Calculated properties

* WSe2, ultrathin sheet: GGA-PBEsol (remark: doubtful) me* 0.57 mₑ
* Pb3Cl5Br (Cmc21), P = 4.5 GPa: r²SCAN (remark: doubtful) me* 0.70 mₑ
* CuLi2TeS3I (Cm), under biaxial strain of +2% in the (010) plane, other dimensions fixed: GGA-PBEsol me* 0.39 mₑ
* Al3In3P4As2 (Cm), +0.8% biaxial strain parallel to (010): GGA-PBEsol me* 0.11 mₑ